First-principles data

With rev-vdW-DF2, we obtain for the band of the antisymmetric N-C stretch of CH3 bonded to N (mixed with the rock of CH3 bonded to N; the 2nd highest in wavenumber of 3 such; one mode per cell) at the reacting site after the step Hf-O-H* + SiH(NMe2)3 → Hf-O-SiH(NMe2)2* + HNMe2 (earlier: HfCl4 binds at O-H and loses Cl as HCl, then H2O replaces the grafted group's Cl with OH, releasing HCl (three times)) on (101) surface of α-cristobalite SiO2 with 4.9 Q³ silanols/nm² (1.6 nm² surface cell) (remark: not checked against measurements; the product may have lower forms) an infrared intensity per cell for polarization perpendicular to the surface of 13 km/mol.
With DFT (PBEsol), we obtain for the band of the twist of CH2 bonded to C and Si (mixed with the rock of CH3 bonded to C; one mode per cell) at the reacting site after the step N-H* + Si(nPr)(OMe)3 → N-Si(nPr)(OMe)2* + MeOH on β-Si3N4(0001) with surface densities of 6.0 nm⁻² for NH2 and 6.0 nm⁻² for NH (1.5 nm² surface cell) (remark: not checked against measurements; the product may have lower forms) an infrared intensity per cell for polarization perpendicular to the surface of 32 km/mol.
Calculations on the band of the N-C stretch of CH2 bonded to C and N (mixed with the C-C stretch of CH3 bonded to C; the lower in wavenumber of 2 such; one mode per cell) at the reacting site after the step Si-H* + Hf(NEtMe)4 → Si-Hf(NEtMe)3* + HNEtMe on Si(100)-(2×1):H with one H bonded to each Si of every dimer (1.2 nm² surface cell) with r²SCAN+rVV10 (remark: not checked against measurements; the product may have lower forms) yield an infrared intensity per cell for polarization perpendicular to the surface of 0.0 km/mol.